We ran HSE06-D3(BJ)//r2SCAN+rVV10 on the ligand transfer F* + SiF3Cl → Cl* + SiF4, which hands Cl to a top Ga atom (originally bonded to 3 F and 2 O) on fluorinated β-Ga2O3(010) with 11.6 F/nm² (periodic surface cell, 1.37 nm² in area) (remark: not checked against measurements; the surface is metastable, as it has a lower form) and found that its E_ads before reaction (negative = bound) is -0.78 eV and its reaction energy before product desorption, relative to the separated reactants is -0.49 eV.
When the etch step (*Ge)2(*GeH)Ge(SH) + HF(g) → (*Ge)(*GeH)GeF(SH) + *GeH (HF breaking the Ge-Ge back bond) on one-SH-one-H-per-dimer Ge(100)-(2×1) with all SH on the same side of the row (site Ge with starting Ge–S and Ge–Ge distances of 2.26 and 2.45, 2.46, 2.50 Å, cell 1.28 nm²) is calculated with rev-vdW-DF2//r2SCAN+rVV10 (remark: not checked against measurements), the E_ads before reaction (negative = bound) is -0.45 eV, the ΔE_rxn (separated reactants → product) is 0.43 eV and the ΔE_rxn (separated reactants → product, most favourable site found) is 0.23 eV.